compound & space group & case & functional & remark & result & expt. \\
\hline
WSSe & R3m & sheet, 1 layer & PET-OMat-S+D3(BJ) (machine-learned potential) & - & energy of cleavage 0.55 J m-2 & - \\
MgCdZn₂Se₄ & #156 & - & GLLB-SC & - & calculated VBM–CBM gap 2.02 eV & - \\
HfNb₃S₈ & #164 & - & PBE+D3(BJ) & - & average volume per atom 18.9 Å3/atom & - \\
Al3P2As & Imm2 & (010) surface, 17.6 Å film & PW91 & - & electron affinity (EA) 4.54 eV & - \\
InAlCO & #156 & - & PBE & - & near-Fermi-level density of states (DOS, window half-width ≈ 0.2 eV) 0.136 states/eV per atom & - \\
K₃TeF & #166 & - & PBEsol & - & calculated VBM–CBM gap 2.48 eV & - \\
CuPt-ordered GaAlAs₂ & #160 & - & PBE & - & a-axis lattice constant 4.067 angstrom; lattice constant c 19.92 angstrom & - \\
Ba₂TiNbO₆ & #123 & point defect Sr_Ba, 1 in every 6 substituted & PBE & - & substitutional energy -0.11 eV & - \\
HfZrCN & #160 & neutral point defect Oᵢ, 28-atom supercell, elemental reference states & PBE & - & formation enthalpy -0.24 eV & - \\
CdHgAsI & #160 & neutral point defect I_Hg, supercell of 28 atoms & PBE & - & mean outward relaxation of the nearest neighbours around the defect 0.481 angstrom; maximum displacement of a host atom from its unrelaxed position 0.527 angstrom & - \\
HfO2 & P42/nmc & (100) surface, 5.4 Å film & LDA & - & ionization potential (IP) 5.07 eV & - \\
Nb₂OC & #44 & - & PBEsol & - & a-axis lattice constant 2.923 angstrom; cell parameter along the b axis 2.936 angstrom; lattice constant c 10.30 angstrom & - \\
RbAu (110) & #221 & 17.8 Å slab & vdW-DF-C09 & - & E_surf 0.39 J m-2 & - \\
PtPdTe₄ (001) & #14 & 13.3 Å slab & PET-MAD-S 1.6 (machine-learned potential) & - & E_surf 0.17 J m-2 & - \\
YLuTa₂O₈ & #3 & - & MACE-MPA-0 (machine-learned potential) & - & frequency of the highest optical mode at Γ in the computed cell 783.4 cm⁻¹; excess enthalpy over a mechanical mixture of P2/c YTaO₄ and P2/c LuTaO₄ 5.540 meV/atom & - \\
Li₂BrI & #156 & neutral point defect V_Br, supercell of 36 atoms & PBE+D3 & - & total spin magnetic moment of the cell 1 μ_B; highest spin magnetic moment among all atomic sites 0.313 μ_B & - \\
B33 ZrNi & Cmcm & (010) surface, 9.9 Å film & r2SCAN & - & average nearest-neighbor distance 2.623 angstrom; film thickness (nucleus to nucleus) 7.649 angstrom; shortest interatomic distance 2.590 angstrom & - \\
α-PbO & #129 & freestanding sheet, 2 monolayers & rev-vdW-DF2 & - & electron band mass 0.48 mₑ & - \\
Hg₂ZnSTe₂ & #44 & - & SevenNet-0 (machine-learned potential) & - & Voigt–Reuss–Hill shear modulus 9.56 GPa; VRH Young's modulus 26.51 GPa; ν_VRH 0.387; polycrystalline longitudinal sound velocity 2.768 km s⁻¹; polycrystalline transverse sound velocity 1.189 km s⁻¹; Debye characteristic temperature from elastic data 127.5 K & - \\
TaNbSe₂S₂I₄ & - & freestanding sheet & PBE & - & ionization potential (IP) 5.17 eV & - \\
orthorhombic GeS & - & - & rev-vdW-DF2 & - & calculated VBM–CBM gap 1.07 eV & band gap 1.8 eV (300 K) \\
CoNiSi4 & C2/m & - & PBE+rVV10L & doubtful: it includes the strain energy of another functional's geometry & formation enthalpy -0.46 eV/atom & - \\
PdCoO₂ delafossite & - & - & LDA & - & average Fermi velocity 5.188 10⁵ m/s & - \\
trirutile Ta₂VO₆ & - & point defect Cr_V, 1 in every 4 substituted & PBEsol & not the ground state; doubtful: the moment doesn't fit the electron count, so bands are partly filled on this k-mesh & total spin magnetic moment of the cell 11.66 μ_B; highest spin magnetic moment among all atomic sites 2.810 μ_B & - \\